First-principles data

Within HSE06, a V_Si defect in the near-interface region of SiO₂-on-Si₀.₅Ge₀.₅(001) with Si₀.₅Ge₀.₅ pseudomorphically strained to Si (0.9 Å into the Si0.5Ge0.5 from interface 1, at a site bonded to 1 Ge + 2 O + 1 Si) (remark: one site in one model; the defect moves or rebonds away from this site; not converged with the cell's size; this method missed its lab check) is found to have a transition level above valence band of Si0.5Ge0.5 (0/-1) of 0.62 eV, a transition level below conduction band of Si0.5Ge0.5 (0/-1) of 0.12 eV, a transition level above valence band of amorphous SiO2 (0/-1) of 4.61 eV and a transition level below conduction band of amorphous SiO2 (0/-1) of 2.86 eV.